TmCo4B (P6/mmm): theory against experiment

### Lattice constant c
| source | value | notes |
|---|---|---|
| DFT (PBE) | 6.816 Å | calculated |
| expt. | 6.862 Å | CeCo4B type, 298 K |

### Lattice constant a
| source | value | notes |
|---|---|---|
| DFT (PBE) | 4.971 Å | calculated |
| expt. | 4.948 Å | CeCo4B type, 298 K |